{"compound": "IrPdGe4", "space_group": "#123", "method": "DFT (r2SCAN)", "density of states within about 0.2 eV of the Fermi level [states/eV per atom]": 0.285}